compound, symmetry, method, result
VSe₂F₅, No. 2, r2SCAN+U+rVV10, Vzz at the V nucleus -2.93 ×10²¹ V/m²; V-site field-gradient asymmetry parameter 0.19; size of the V NMR quadrupolar coupling CQ 3.68 MHz; highest nuclear quadrupole resonance frequency of vanadium 0.786 MHz; Vzz at the Se nucleus -37.7 ×10²¹ V/m²; Se-site field-gradient asymmetry parameter 0.58
Cu3Si, Pm-3n, r2SCAN meta-GGA, theoretical band gap Eg 0.00 eV
Mg2AlTaN4, Pmn21, r2SCAN meta-GGA, mean atoms-in-molecules (AIM) charge on Mg 1.70 e; mean atoms-in-molecules (AIM) charge on Al 2.48 e; mean atoms-in-molecules (AIM) charge on Ta 2.49 e; mean atoms-in-molecules (AIM) charge on N -2.10 e
Sc₆Pd₅, No. 65, r2SCAN meta-GGA, (ρλ)_max (worst transport axis) 17.8 ×10⁻¹⁶ Ω m²